Computed values

HSE06 hybrid DFT gives HgYCsSe$_{3}$ [Cmcm] a calculated band gap of 2.34 eV. Experimentally, it has an optical gap of 2.54 eV (orthorhombic, single crystal, (001) face). HSE06 hybrid DFT predicts that AgScSrSe$_{3}$ [Cmcm] has a calculated band gap of 1.81 eV. HSE06 hybrid DFT gives HfAg$_{3}$NaS$_{4}$ [P$\bar{4}$3m] a calculated band gap of 2.44 eV. DSH gives AlMg$_{2}$NaS$_{4}$ [I$\bar{4}$2m] a calculated band gap of 5.51 eV.